Within r2SCAN+U, BiFeSc2O6 (R3) is found to have a dE_g/dP of -0.1 meV/GPa, a computed volumetric deformation potential of the energy gap of 0.01 eV, a computed derivative of the smallest direct gap with respect to ln V of -0.12 eV, a logarithmic volume derivative of the magnetic moment of 0.03 and a modulus of hydrostatic compression of 165 GPa.
CaAg2(CO3)2 (R-3, #148) was studied in r2SCAN, where its dE_g/dP equals 27.2 meV/GPa, its computed volumetric deformation potential of the energy gap equals -1.92 eV, its computed derivative of the smallest direct gap with respect to ln V equals -1.26 eV and its modulus of hydrostatic compression equals 70.6 GPa.
Within r2SCAN, wadeite-type Rb2TiSi3O9 is found to have a dE_g/dP of 54.0 meV/GPa, a computed volumetric deformation potential of the energy gap of -4.20 eV, a computed derivative of the smallest direct gap with respect to ln V of -4.20 eV and a modulus of hydrostatic compression of 77.9 GPa.
CoAs2Te2O10 (P-1, #2) was studied in r2SCAN+U, where its dE_g/dP equals 0.5 meV/GPa, its computed volumetric deformation potential of the energy gap equals -0.06 eV, its logarithmic volume derivative of the magnetic moment equals 0.00 and its modulus of hydrostatic compression equals 118 GPa.
InAl2CrS6 (C2/c, #15) was studied in r2SCAN, where its dE_g/dP equals 40.2 meV/GPa, its computed volumetric deformation potential of the energy gap equals -3.18 eV, its computed derivative of the smallest direct gap with respect to ln V equals -2.29 eV, its logarithmic volume derivative of the magnetic moment equals 0.37 and its modulus of hydrostatic compression equals 79.1 GPa.
Within r2SCAN+rVV10, La3MnGaSe7 (P63) is found to have a dE_g/dP of -10.7 meV/GPa, a computed volumetric deformation potential of the energy gap of 0.57 eV, a computed derivative of the smallest direct gap with respect to ln V of 0.38 eV, a logarithmic volume derivative of the magnetic moment of 0.15 and a modulus of hydrostatic compression of 53.2 GPa.
ScZr3F15 (R-3c, #167) was studied in r2SCAN, where its dE_g/dP equals 36.2 meV/GPa, its computed volumetric deformation potential of the energy gap equals -3.59 eV and its modulus of hydrostatic compression equals 99.2 GPa.
Experimentally, SmAlO3 (Pnma) has a bulk modulus of 198 GPa (perovskite, isotropic aggregate). SmAlO3 perovskite was studied in r2SCAN (remark: 4f levels left out), where its dE_g/dP equals -24.5 meV/GPa, its computed volumetric deformation potential of the energy gap equals 4.84 eV, its computed derivative of the smallest direct gap with respect to ln V equals 4.85 eV and its modulus of hydrostatic compression equals 197 GPa.
Within r2SCAN, Nb2Ni3Se8 (Pbam, #55) is found to have a dE_g/dP of -68.2 meV/GPa, a computed volumetric deformation potential of the energy gap of 1.84 eV, a computed derivative of the smallest direct gap with respect to ln V of 0.64 eV and a modulus of hydrostatic compression of 26.9 GPa.
Within r2SCAN, Rb2Na2IrO4 (P21/c) is found to have a dE_g/dP of -14.2 meV/GPa, a computed volumetric deformation potential of the energy gap of 0.68 eV, a computed derivative of the smallest direct gap with respect to ln V of 0.66 eV, a logarithmic volume derivative of the magnetic moment of 0.07 and a modulus of hydrostatic compression of 48.1 GPa.
Within r2SCAN+U, MgNiSiO4 (Pnma, #62) is found to have a dE_g/dP of 10.1 meV/GPa, a computed volumetric deformation potential of the energy gap of -1.43 eV, a computed derivative of the smallest direct gap with respect to ln V of -1.43 eV, a logarithmic volume derivative of the magnetic moment of 0.00 and a modulus of hydrostatic compression of 141 GPa.
BaDy2S4 (Pnma, #62) was studied in r2SCAN+rVV10 (remark: 4f levels left out), where its dE_g/dP equals -40.6 meV/GPa, its computed volumetric deformation potential of the energy gap equals 2.69 eV, its computed derivative of the smallest direct gap with respect to ln V equals 2.69 eV and its modulus of hydrostatic compression equals 66.2 GPa.
Within r2SCAN+rVV10, K2GeSe4 (P21/c, #14) is found to have a dE_g/dP of -27.8 meV/GPa, a computed volumetric deformation potential of the energy gap of 0.51 eV, a computed derivative of the smallest direct gap with respect to ln V of 0.75 eV and a modulus of hydrostatic compression of 18.5 GPa.
Ca2MnN3 (P-1, #2) was studied in r2SCAN, where its dE_g/dP equals -6.2 meV/GPa, its computed volumetric deformation potential of the energy gap equals 0.64 eV, its computed derivative of the smallest direct gap with respect to ln V equals 0.54 eV, its logarithmic volume derivative of the magnetic moment equals 1.00 and its modulus of hydrostatic compression equals 103 GPa.
CsAg2BiS3 (P21/c) was studied in r2SCAN+rVV10, where its dE_g/dP equals 24.5 meV/GPa, its computed volumetric deformation potential of the energy gap equals -0.81 eV, its computed derivative of the smallest direct gap with respect to ln V equals -0.37 eV and its modulus of hydrostatic compression equals 32.8 GPa.
Within r2SCAN+U, ZnMnRuO6 (P42nm) is found to have a dE_g/dP of -5.9 meV/GPa, a computed volumetric deformation potential of the energy gap of 1.20 eV, a logarithmic volume derivative of the magnetic moment of 1.26 and a modulus of hydrostatic compression of 204 GPa.
Within r2SCAN, SrTiSi3O9 (P-6c2, #188) is found to have a dE_g/dP of 32.0 meV/GPa, a computed volumetric deformation potential of the energy gap of -3.87 eV, a computed derivative of the smallest direct gap with respect to ln V of -4.15 eV and a modulus of hydrostatic compression of 121 GPa.
Mn3In2Sb3O14 (C2/m, #12) was studied in r2SCAN+U, where its dE_g/dP equals 7.2 meV/GPa, its computed volumetric deformation potential of the energy gap equals -1.25 eV, its computed derivative of the smallest direct gap with respect to ln V equals -1.25 eV, its logarithmic volume derivative of the magnetic moment equals 0.11 and its modulus of hydrostatic compression equals 174 GPa.
NASICON-type RbHf2(PO4)3 was studied in r2SCAN, where its dE_g/dP equals 43.9 meV/GPa, its computed volumetric deformation potential of the energy gap equals -5.56 eV, its computed derivative of the smallest direct gap with respect to ln V equals -5.53 eV and its modulus of hydrostatic compression equals 126 GPa.
Li2Si2O5 (Ccc2) was studied in r2SCAN, where its dE_g/dP equals 48.6 meV/GPa, its computed volumetric deformation potential of the energy gap equals -3.96 eV, its computed derivative of the smallest direct gap with respect to ln V equals -3.88 eV and its modulus of hydrostatic compression equals 81.4 GPa.
Within r2SCAN+rVV10, C14H22CoN4O10 (P-1, #2) is found to have a dE_g/dP of -21.6 meV/GPa, a computed volumetric deformation potential of the energy gap of 0.36 eV, a computed derivative of the smallest direct gap with respect to ln V of 0.32 eV, a logarithmic volume derivative of the magnetic moment of -0.02 and a modulus of hydrostatic compression of 16.8 GPa.
Within r2SCAN+rVV10, Sn(SCN)F (Pnma, #62) is found to have a dE_g/dP of -112 meV/GPa, a computed volumetric deformation potential of the energy gap of 1.81 eV, a computed derivative of the smallest direct gap with respect to ln V of 3.11 eV and a modulus of hydrostatic compression of 16.1 GPa.
Within r2SCAN, LiCaN (Pnma, #62) is found to have a dE_g/dP of 50.6 meV/GPa, a computed volumetric deformation potential of the energy gap of -3.81 eV, a computed derivative of the smallest direct gap with respect to ln V of -3.81 eV and a modulus of hydrostatic compression of 75.3 GPa.
RhPSe (Pca21, #29) was studied in r2SCAN, where its dE_g/dP equals 21.5 meV/GPa, its computed volumetric deformation potential of the energy gap equals -3.32 eV and its modulus of hydrostatic compression equals 154 GPa.
LiRhF6 (R-3, #148) was studied in r2SCAN, where its dE_g/dP equals 1.3 meV/GPa, its computed volumetric deformation potential of the energy gap equals -0.03 eV, its computed derivative of the smallest direct gap with respect to ln V equals -0.03 eV, its logarithmic volume derivative of the magnetic moment equals 0.07 and its modulus of hydrostatic compression equals 20.6 GPa.
InTeS (P21/c, #14) was studied in r2SCAN+rVV10, where its dE_g/dP equals -141 meV/GPa, its computed volumetric deformation potential of the energy gap equals 4.97 eV and its modulus of hydrostatic compression equals 35.3 GPa.
BaCF (C2/m) was studied in r2SCAN, where its dE_g/dP equals -100 meV/GPa, its computed volumetric deformation potential of the energy gap equals 4.70 eV, its computed derivative of the smallest direct gap with respect to ln V equals 3.82 eV and its modulus of hydrostatic compression equals 47.0 GPa.
Zn4BeS5 (I-4m2) was studied in r2SCAN, where its dE_g/dP equals 57.8 meV/GPa, its computed volumetric deformation potential of the energy gap equals -4.74 eV, its computed derivative of the smallest direct gap with respect to ln V equals -4.74 eV and its modulus of hydrostatic compression equals 82.0 GPa.
SrCaZnBi2 (Cmc21, #36) was studied in r2SCAN+rVV10, where its dE_g/dP equals -73.5 meV/GPa, its computed volumetric deformation potential of the energy gap equals 2.66 eV, its computed derivative of the smallest direct gap with respect to ln V equals -0.62 eV and its modulus of hydrostatic compression equals 36.2 GPa.
Within r2SCAN+rVV10, BeBrCl (Ima2) is found to have a dE_g/dP of -187 meV/GPa, a computed volumetric deformation potential of the energy gap of 1.97 eV, a computed derivative of the smallest direct gap with respect to ln V of 2.66 eV and a modulus of hydrostatic compression of 10.6 GPa.
Within r2SCAN+rVV10, C10H16Cl2N4O8 (P-1, #2) is found to have a dE_g/dP of -29.9 meV/GPa, a computed volumetric deformation potential of the energy gap of 0.49 eV, a computed derivative of the smallest direct gap with respect to ln V of 0.39 eV and a modulus of hydrostatic compression of 16.3 GPa.
Within r2SCAN+rVV10, C8H5Mn2NO8 (P-1) is found to have a dE_g/dP of -134 meV/GPa, a computed volumetric deformation potential of the energy gap of 4.20 eV, a computed derivative of the smallest direct gap with respect to ln V of 4.21 eV, a logarithmic volume derivative of the magnetic moment of 0.02 and a modulus of hydrostatic compression of 31.4 GPa.